SevenNet-0 (machine-learned potential) gives Cu2GaAlOSe3 in P1, triclinic (at the lattice parameters of Cu2InAlOSe3) a lowest Γ-point phonon frequency excluding acoustic modes (imaginary reported as negative) of 29.78 cm^-1. GGA-PBEsol gives MgY$_{4}$Se$_{7}$ (magnesium yttrium selenide) in #8 (uniaxial strain ε = +3% along [010]) a lowest Γ-point phonon frequency excluding acoustic modes (imaginary reported as negative) of 43.82 cm^-1. GGA-PBEsol gives Li$_{2}$CdThTe$_{4}$ (lithium cadmium thorium telluride) in #10 a lowest Γ-point phonon frequency excluding acoustic modes (imaginary reported as negative) of 24.53 cm^-1. PET-MAD-S 1.6 (machine-learned potential) gives Cd6Se2TeS3 in P1 a lowest Γ-point phonon frequency excluding acoustic modes (imaginary reported as negative) of 34.96 cm^-1. HSE gives Mg$_{4}$Se$_{3}$O in #215 (at the lattice parameters of Mg$_{4}$Te$_{3}$O) a lowest Γ-point phonon frequency excluding acoustic modes (imaginary reported as negative) of 101.2 cm^-1. GGA-PBEsol gives VB2 in R-3m (-0.8% uniaxial strain along [0001]) a lowest Γ-point phonon frequency excluding acoustic modes (imaginary reported as negative) of 293.7 cm^-1. MACE-MPA-0 (machine-learned potential) predicts that SnGe$_{5}$Si$_{2}$ in #38 has a lowest Γ-point phonon frequency excluding acoustic modes (imaginary reported as negative) of 60.53 cm^-1. GGA-PBEsol predicts that AgGaSO5 in C2/c (on the lattice of AgInSO5) has a lowest Γ-point phonon frequency excluding acoustic modes (imaginary reported as negative) of -71.53 cm^-1. SevenNet-l3i5+D3(BJ) (machine-learned potential) gives LaHBrI in #160 a lowest Γ-point phonon frequency excluding acoustic modes (imaginary reported as negative) of 68.58 cm^-1. PET-MAD-S 1.6 (machine-learned potential) predicts that rock-salt gallium(II) telluride in #225 (biaxial ε$_{∥}$ = +0.75%, (001) plane) has a lowest Γ-point phonon frequency excluding acoustic modes (imaginary reported as negative) of 52.00 cm^-1. PET-OMat-S (machine-learned potential) predicts that Rb2SnMg2Te4 in C2/m has a lowest Γ-point phonon frequency excluding acoustic modes (imaginary reported as negative) of 30.65 cm^-1. GAM gives Na$_{2}$K$_{4}$AsSb in #187 a lowest Γ-point phonon frequency excluding acoustic modes (imaginary reported as negative) of 40.36 cm^-1. MACE-MPA-0 (machine-learned potential) predicts that Mn$_{2}$FeNi$_{9}$ intermetallic in #164 has a lowest Γ-point phonon frequency excluding acoustic modes (imaginary reported as negative) of 126.3 cm^-1. r²SCAN gives GaAlNP in #1 (+2.25% axial strain along [100] at fixed cross-section) a lowest Γ-point phonon frequency excluding acoustic modes (imaginary reported as negative) of 107.9 cm^-1. GGA-PBEsol predicts that Hf$_{3}$Ti$_{2}$CN$_{4}$ in #187 has a lowest Γ-point phonon frequency excluding acoustic modes (imaginary reported as negative) of 42.17 cm^-1. r²SCAN gives Rb$_{4}$TlF$_{5}$ (rubidium thallium fluoride) in #79 a lowest Γ-point phonon frequency excluding acoustic modes (imaginary reported as negative) of 49.55 cm^-1, a relative permittivity ε$_{r}$ (electronic contribution, averaged over directions) of 2.349, a static refractive index n(0) averaged over directions of 1.532 and an optical birefringence (extraordinary minus ordinary) of 0.009. r²SCAN predicts that LiScNiSi (lithium scandium nickel silicide) in #216 (biaxial ε$_{∥}$ = +1.2%, (001) plane) has a lowest Γ-point phonon frequency excluding acoustic modes (imaginary reported as negative) of 201.7 cm^-1. PET-OMat-S (machine-learned potential) gives RhZn$_{2}$Al intermetallic in #119 a lowest Γ-point phonon frequency excluding acoustic modes (imaginary reported as negative) of 113.3 cm^-1. Stillinger-Weber (force field) predicts that Cd$_{3}$Zn$_{2}$Te$_{5}$ (cadmium zinc telluride) in #160 has a lowest Γ-point phonon frequency excluding acoustic modes (imaginary reported as negative) of 29.28 cm^-1. HSE gives CdCrF6 in R-3 a lowest Γ-point phonon frequency excluding acoustic modes (imaginary reported as negative) of 84.99 cm^-1. GGA-PBEsol predicts that WAs2 in C2/m (+2.4% biaxial strain in the (010) plane, other dimensions held) has a lowest Γ-point phonon frequency excluding acoustic modes (imaginary reported as negative) of 110.3 cm^-1. vdW-DF3-opt2 gives B2 ruthenium monoaluminide (ε$_{biax}$ = +1.5% in the (110) plane, all other strains zero) a lowest Γ-point phonon frequency excluding acoustic modes (imaginary reported as negative) of 284.1 cm^-1. r2SCAN+D4 predicts that RbNaSe (rubidium sodium selenide) in #129 has a lowest Γ-point phonon frequency excluding acoustic modes (imaginary reported as negative) of 61.51 cm^-1, a relative permittivity ε$_{r}$ (electronic contribution, averaged over directions) of 3.556, a static refractive index n(0) averaged over directions of 1.886 and an optical birefringence (extraordinary minus ordinary) of -0.002. PET-OMat-S (machine-learned potential) predicts that AgCuGa$_{2}$O$_{4}$ (silver copper gallium oxide) in #187 (ε$_{biax}$ = -3.6% in the (0001) plane, all other strains zero) has a lowest Γ-point phonon frequency excluding acoustic modes (imaginary reported as negative) of 33.86 cm^-1.